r2SCAN run on low-density non-crystalline InGaZnO4 (mass density 5.53 g/cm³), Ga atom (bonded to 4 O at 1.82 to 1.88 Å) (the higher in coupling of 2 such), defect-free, quenched sample 1 (remark: such values missed their lab check; a learned potential made the glass) finished: ⁷¹Ga NMR quadrupolar coupling parameter C_Q = 16.8 MHz, asymmetry ηQ of the quadrupole coupling tensor = 0.64